Task: estimate the SOGGA result for LiLuSeS in P1 (remark: doubtful).
Answer: average electron effective mass 0.37 m_e

Task: estimate the DFT-LDA result for a P_Ge center (next to 4 Si) in SnSiGe2 in P-4m2 (substituted fraction x = 1/16) (remark: doubtful).
Answer: substitution energy 0.16 eV

Task: estimate the GGA-PBEsol result for a v_Ge^{×} center in SrGeF6 in R-3 (periodic cell with 32 atoms).
Answer: total spin magnetic moment of the cell 2 μB and largest atomic spin magnetic moment 0.820 μB

Task: estimate the r²SCAN result for Mn2Co2SiGe in Pmn2_1.
Answer: net magnetic moment μ 1.33 μ_B/atom